Simulation summary

When cubic MgRh3C in Pm-3m is calculated with DFT-r2SCAN, the real part of the dielectric function at 633 nm is 3.9 and the Im(ε) at 633 nm is 32.
When hexagonal Y5Ni3 in P6_3/mcm is calculated with DFT-r2SCAN, the real part of the dielectric function at 633 nm is -1.5 and the Im(ε) at 633 nm is 19.
When rhombohedral YAu3Zn3 in R-3 is calculated with DFT-r2SCAN, the real part of the dielectric function at 633 nm is -2.9 and the Im(ε) at 633 nm is 27.
We ran r2SCAN+rVV10 on tetragonal Ba4ZnIn in P4/mmm and found that its real part of the dielectric function at 633 nm is -5.1 and its Im(ε) at 633 nm is 11.